Calculated properties

r2SCAN predicts that a neutral aluminum vacancy in Zn2AlO2N [Cmc2_1] (Al-rich) has a formation enthalpy of 10.04 eV.

r2SCAN predicts that a neutral yttrium vacancy in YTa3N6 [P2_1/m] (Y-rich) has a formation enthalpy of 7.81 eV.

r2SCAN predicts that a neutral Ta vacancy in D022 TaPd3 [I4/mmm] (Ta-rich) has a formation enthalpy of 2.70 eV.

r2SCAN gives a neutral oxygen vacancy in SrGe4O9 [P321] (3f position, fractional coordinates 0.51, 0, 0.5, O-rich chemical potential) a formation enthalpy of 3.22 eV.